Computed values

reaction Mo((CH3)3CN)2(N(CH3)2)2(g) + 2 SiH2I2(g) → MoSi2(s) + 2 CH3C(CH2)CH3(g) + 2 CH3NCH2(g) + 4 H2(g) + 2 I2(g) + N2(g) by ωB97M(2) with measured sublimation enthalpies and rev-vdW-DF2's formation energy of the solid (remark: the same calculation in ωB97M-V missed its lab check) -> reaction enthalpy at 298 K 3.80 eV